| Crystal | Space group | Case | Functional | Result |
|---|---|---|---|---|
| Sr4LaPt2 | C2/c | (511) surface | r²SCAN | surface energy 0.52 J/m^2 |
| monoclinic Pb₄Hf₃TiO₁₂ | Cm | - | r²SCAN | formation energy per atom -2.70 eV/atom |
| cubic K₂Sn₂S₃ | I2₁3 | - | r2SCAN+rVV10 | formation energy per atom -0.91 eV/atom |
| trigonal Li₂Sr₄Ca₇Si₄S₁₄ | P-3m1 | - | an independent-particle absorption spectrum (r2SCAN+rVV10, shifted to HSE06's gap) | calculated absorption onset offset E_onset − E_g 0.02 eV; Δn(589 nm) 0.051; optical constant n at 589 nm 2.41 |
| BaZnSnBi | I4/mmm | - | r2SCAN+rVV10 | formation energy per atom -0.49 eV/atom |
| monoclinic Hg₃V₂O₆ | C2/m | - | r²SCAN | calculated energy gap 0.61 eV |
| orthorhombic CsMnO₂ | Pbca | - | r2SCAN+U | formation energy per atom -1.80 eV/atom |
| rhombohedral Cs₂Ba₄Zn₅Sn₂₉ | R3 | - | r2SCAN+rVV10 | D_calc 5.90 g/cm³; decomposition energy ΔE_d (compound minus competing phases) -5 meV/atom; E_coh per atom 3.31 eV/atom |
| MnCo2B4 | Immm | - | r²SCAN | energy advantage of parallel spin alignment over the best alternative arrangement -82 meV per magnetic atom |
| tetragonal In₂GeS | I-42d | temperature: 300 | derived from AMSET without the carriers' screening of phonons (r2SCAN's bands fitted to HSE06's, with spin-orbit coupling), and from the phonons' Boltzmann equation (r2SCAN) | maximum p-type thermoelectric figure of merit at 900 K (κ_L scaled from 300 K) 1.08 |
| rhombohedral Zr₈Re | R-3 | - | r²SCAN | formation energy per atom -0.06 eV/atom |
| CrSi2-type NbGe₂ | - | (11-21) surface | r²SCAN | electron work function 4.32 eV |
| rhombohedral Li₄TaNb₃O₁₂ | R3 | - | harmonic phonons in HSE06 (as a correction to r2SCAN's) | average vibrational frequency calculated with the HSE06 hybrid functional 375 cm^-1; E_ZPE from HSE06 phonons 69.8 meV/atom; lowest phonon frequency at cell-doubling wavevectors (HSE06, negative if imaginary) 61 cm^-1; maximum phonon frequency (HSE06) 920 cm^-1; rms vibrational amplitude of lithium along a single axis at 0 K with the HSE06 hybrid functional 0.091 Å; ⟨F⟩_Li (HSE06) 45 N/m |
| rhombohedral Sb₂TeS₂ | R3m | temperature: 900, bands: hse06, carriers: holes, doping: 19 | perturbation theory (r2SCAN) | ε_∞ (AMSET input) 20.6 |
| D03 Fe₃Ge | - | - | r²SCAN | formation energy per atom -0.01 eV/atom |
| rhombohedral Zr₃B₄S | R-3m | - | r²SCAN | shear modulus 162 GPa; Young's modulus of elasticity 384 GPa |